DFT results

r2SCAN meta-GGA predicts that TiVSn [No. 193] has a volume of 17 Å³ per atom.
r2SCAN meta-GGA predicts that Co$_3$NiSi$_8$ [No. 221] has a volume of 13 Å³ per atom.
r²SCAN+U+rVV10 gives Bi2CoSnO6 [R-3m] a volume of 14 Å³ per atom.
r2SCAN meta-GGA gives CaCu$_3$Co$_2$Ge$_2$O$_{12}$ [No. 201] a volume of 9 Å³ per atom.
r²SCAN+U+rVV10 predicts that CrRuSbO$_7$ [No. 4] has a volume of 11 Å³ per atom.
r2SCAN meta-GGA predicts that Eu$_2$Y$_2$Se$_5$ [No. 12] has a volume of 30 Å³ per atom.
r2SCAN meta-GGA gives LuFe6Ga6 [Immm] a volume of 14 Å³ per atom.
r2SCAN meta-GGA gives Sr$_3$Y$_2$Sb$_4$ [No. 62] a volume of 36 Å³ per atom.